Simulation summary

| formula | symmetry | functional | DOS(E_F) [per eV per atom] |
|---|---|---|---|
| Sc2IrPd3Sn4 | P-4m2 | DFT (r2SCAN) | 0.62 |
| ScAgAu2Zn2 | P-3m1 | DFT (r2SCAN) | 0.40 |
| Hf2Nb4Ga3C3 | C2/c | DFT (r2SCAN) | 0.29 |
| NaHgSb | P6_3mc | r²SCAN+rVV10 | 0.038 |
| Y6CSe2S3 | C2/m | DFT (r2SCAN) | 0.24 |
| Ra3Mg2Sb4 | C2/m | r²SCAN+rVV10 | 0.085 |
| Fe4Ni15Sn | P4/mmm | DFT (r2SCAN) | 0.57 |
| Ba2Au2In3 | C2/m | DFT (r2SCAN) | 0.57 |
| MgRhAl3 | Pnma | DFT (r2SCAN) | 0.33 |
| Ba2AsTe4 | P2_1/m | r²SCAN+rVV10 | 0.16 |
| YNi4Ge | Cmmm | DFT (r2SCAN) | 0.65 |
| Hf2TiNi3PdAs4 | Pm | DFT (r2SCAN) | 0.16 |
| Sr2Pd5Si3 | Ibam | DFT (r2SCAN) | 0.41 |
| La3Ag3Ga8 | Immm | DFT (r2SCAN) | 0.22 |
| Sr2Mg3Ga | R-3m | DFT (r2SCAN) | 0.64 |
| Ba2CaAg3Sb4 | P-4m2 | r²SCAN+rVV10 | 0.12 |